DFT results

Rb2Mg2SbBi (P4mm) | PBE+D3(BJ) | electron effective mass: 0.10 electron masses
SnSi4C5 (#156), +2.25% shear deformation between [1-100] and [11-20] | GGA-PBE | electron effective mass: 0.34 electron masses
spinel Y2CdS4, -1.5% isotropic strain within the (001) plane | GLLB-SC | electron effective mass: 0.27 electron masses
YGaAl4N6 (#8) | GGA-PBEsol | electron effective mass: 0.27 electron masses
SnSSe (#164), +1.5% (0001) biaxial strain, out-of-plane dimension fixed | DFT-LDA | electron effective mass: 0.31 electron masses
trigonal Se (P3221) | PBEsol+D3(BJ) | electron effective mass: 0.09 electron masses
Cd3ZnTe2Se2 (Cmm2) | DFT-LDA | electron effective mass: 0.05 electron masses
BaPbSn2O6 (#38) | PBEsol+U | electron effective mass: 0.21 electron masses